DFT results

* orthorhombic InAlSc3N5 (space group Imm2): LDA (remark: doubtful: it includes the strain energy of another functional's geometry) mixing enthalpy with respect to Immm Sc3In2N5 and Immm Sc3Al2N5 36.13 meV/atom